Simulation summary

IrMnHf2 (P4/mmm), element: H / the filling of voids (a learned potential's choice of filling) / hydrogen atoms accommodated per host formula unit: 1